AlNi in Pm-3m, no. 221, Ta diffusion via vacancies, on the Al sublattice, in a pair with one Al vacancy / optB86b-vdW on r²SCAN geometries (remark: the same calculation in r2SCAN missed its lab check; an upper bound) / diffusion activation energy at constant vacancy concentration 1.64 eV
Al2Cu in I4/mcm, no. 140, Rh diffusion via vacancies, on the Al sublattice, in a pair with one Al vacancy / RPBE on r²SCAN geometries (remark: the same calculation in r2SCAN missed its lab check) / diffusion activation energy at constant vacancy concentration 0.61 eV
TiB2 in P6/mmm, Ru migration by the vacancy mechanism, on Ti's site, paired with a vacancy of Ti / r²SCAN (remark: this method missed its lab check; may not be converged with the cell's size) / diffusion activation energy at constant vacancy concentration 4.97 eV
TaSi2 in P6222, no. 180, Ru diffusion via vacancies, on the Ta sublattice, in a pair with one Ta vacancy / PBEsol on r²SCAN geometries (remark: the same calculation in r2SCAN missed its lab check; an upper bound) / diffusion activation energy at constant vacancy concentration 5.54 eV
AlRu in Pm-3m, no. 221, Co diffusion via vacancies, on the Al sublattice, in a pair with one Al vacancy / r²SCAN (remark: this method missed its lab check; an upper bound; the vacancy wasn't relaxed in its final electronic state) / diffusion activation energy at constant vacancy concentration 3.55 eV
MoSi2 in I4/mmm, no. 139, Sn diffusion via vacancies, on the Si sublattice, in a pair with one Si vacancy / PBEsol on r²SCAN geometries (remark: the same calculation in r2SCAN missed its lab check; may not be converged with the cell's size) / diffusion activation energy at constant vacancy concentration 0.34 eV
WSi2 in I4/mmm, no. 139, Ni diffusion via vacancies, on the Si sublattice, in a pair with one Si vacancy / r²SCAN (remark: this method missed its lab check; may not be converged with the cell's size; a lower, disordered structure isn't counted) / diffusion activation energy at constant vacancy concentration 0.91 eV
Al3Ti in I4/mmm, no. 139, Ag diffusion via vacancies, on the Al sublattice, in a pair with one Al vacancy / optB86b-vdW on r²SCAN geometries (remark: the same calculation in r2SCAN missed its lab check) / diffusion activation energy at constant vacancy concentration 0.78 eV